- low-density non-crystalline InGaZnO<sub>4</sub> (mass density 5.24 g/cm³), O atom (bonded to 1 In and 2 Ga at 1.79 to 2.21 Å), no defects, quench #2: LAK on r2SCAN geometries (remark: such values missed their lab check; a learned potential made the glass; the sign means little, as η is near 1) ¹⁷O NMR quadrupolar coupling parameter C_Q 3.84 MHz